DFT-PBEsol run on Cu2YGd3O8 (No. 38) finished: average bond length from Y to its 4 closest atoms = 2.232 Å
DFT-HSE06 run on YCuSTe (P21/c) finished: average bond length from Y to its 4 closest atoms = 2.815 Å
DFT-HSE06 run on Al3GaY3N7 (No. 8) finished: average bond length from Y to its 4 closest atoms = 2.223 Å
DFT-r2SCAN run on IrY2LaO7 (No. 63) finished: average bond length from Y to its 4 closest atoms = 2.275 Å